DFT results

hydrogen interstitial defect in amorphous In-Ga-Zn oxide of metal composition In:Ga:Zn = 2:1:1, averaged over samples by HSE06 (relaxed in HSE06) (remark: a learned potential made the glass; the activation energy is too high, to judge by measurements) → Em (long-range, from the deepest site), q = +1 1.36 eV
an O vacancy in amorphous In-Ga oxide (In:Ga = 3:1), mean over samples by HISS (remark: a learned potential made the glass; not checked against measurements) → Em (long-range, from the deepest site), q = +2 1.65 eV
oxygen vacancy (V_O) in amorphous indium gallium zinc oxide with In:Ga:Zn = 1:1:2, averaged over samples by r2SCAN meta-GGA (remark: a learned potential made the glass; not checked against measurements) → Em (long-range, from the deepest site), q = +2 1.26 eV
an O vacancy in amorphous In-Ga-Zn oxide (In:Ga:Zn = 3:1:1), 168-atom sample no. 5 by HSE06 hybrid DFT (remark: a learned potential made the glass; not checked against measurements; corrected for the glass's own relaxation) → Em (long-range, from the deepest site), q = +2 0.91 eV